Crystal  Symmetry  System  Method  Result
OsBa$_3$Sb$_2$O$_6$  P$\bar{3}$m1, trigonal  -  r2SCAN  density 7.659 g/cm³; mean distance to the nearest neighbour 2.253 Å; lattice constant a 5.799 Å; lattice constant c 7.012 Å; mean distance from the Os site to its 6 nearest neighbours 2.116 Å
WSeTe  P$\bar{6}$m2, hexagonal  -  r²SCAN+D3(BJ)  density 9.447 g/cm³; mean distance to the nearest neighbour 2.628 Å
Sr$_2$SbTaO$_6$  C2/m, monoclinic  at 6 GPa  r2SCAN  density 6.901 g/cm³; mean distance to the nearest neighbour 2.103 Å; shortest distance from Ta to another atom 1.982 Å
Sn2Hg2SeTe3  Cmmm  -  r2SCAN  density 7.904 g/cm³; mean distance to the nearest neighbour 3.022 Å; lattice constant a 8.596 Å; lattice constant b 12.49 Å; lattice constant c 4.306 Å; mean distance from the Hg site to its 6 nearest neighbours 3.069 Å
LiBi$_3$O$_8$ (lithium bismuth oxide)  C2/m, monoclinic  -  r2SCAN  density 7.608 g/cm³; mean distance to the nearest neighbour 2.031 Å; lattice constant a 9.570 Å; lattice constant b 5.547 Å; lattice constant c 6.266 Å; β of the conventional cell 91.24 °
Zr$_6$O$_3$N  R32, rhombohedral  R32 order with 0% unlike pairs  r2SCAN  density 7.019 g/cm³; mean distance to the nearest neighbour 2.255 Å; lattice constant a 5.633 Å; lattice constant c 31.48 Å
VLiC$_2$O$_6$  R$\bar{3}$, rhombohedral  -  r2SCAN  density 3.218 g/cm³; mean distance to the nearest neighbour 1.446 Å; lattice constant a 4.618 Å; lattice constant c 14.91 Å; mean distance from the V site to its 6 nearest neighbours 2.023 Å
Pd-Rh-Cu compound Pd$_2$Rh$_2$Cu  Cmcm, orthorhombic  -  r2SCAN  density 11.62 g/cm³; mean distance to the nearest neighbour 2.640 Å; lattice constant a 3.835 Å; lattice constant b 18.64 Å; lattice constant c 3.854 Å; mean distance from the Rh site to its 12 nearest neighbours 2.702 Å